First-principles data

Calculations on a neutral Ca vacancy in CaRh3Te6 [P-31m] (Ca-rich) with DFT (r2SCAN) yield a formation enthalpy of 3.50 eV.